First-principles data

According to HSE06+SOC, the Ge/Si0.1875Ge0.8125 interface on a (110) Si0.25Ge0.75 substrate has an electron barrier from the first layer into the second of 0.0728 eV, a hole barrier from the first layer into the second of 0.195 eV, a calculated first layer's gap of 0.646 eV and a calculated second layer's gap of 0.914 eV.
According to r²SCAN+rVV10, hexagonal C (0001)/Pd (111) has a work of separation of 0.624 J/m², a shortest distance across of 2.94 Å and a contact potential of -1.13 eV.